DFT results

bare copper(111), H2O adsorbed on a full inhibitor layer of (dimethylamino)dimethyl(octyl)silane (bound by SiMe2(nOct)(NMe2) → SiC12H28N* + ½ H2; 1.3 per nm²), 1.48 nm² cell | r2SCAN+rVV10 | nearest-neighbour distance from the molecule's H to surface Cu: 2.73 Å | Bader net charge of the adsorbate: -0.05 e